Calculated properties

compound, symmetry, functional, remark, computed Eg^SOC [eV]
Ag4Hg4V3O12(AsO4), C2, HSE06 hybrid DFT, -, 2.62
Dy12TiSi11O41, Cm, HSE06 hybrid DFT, 4f levels left out, 5.09
Dy10TiSi9O34, Cm, HSE06 hybrid DFT, 4f levels left out, 5.01
Zn7BeTeSe7, R3m, HSE06 hybrid DFT, -, 2.11